With HSE06, we obtain for Fe on Hf's site in HfZrO4 (Pc) (polar orthorhombic phase, Hf and Zr in alternate (001) planes, charge +1, spin 5/2, about C1 symmetry, nucleus: O with 1 Fe at 2.16 Å, 1 Hf at 2.29 Å and 1 Zr at 2.33 Å, 2.16 Å from the atom with the most spin) (remark: a lower, rearranged state exists) a l = 1 component of the spin population in the atom's PAW sphere of 0.749 electrons.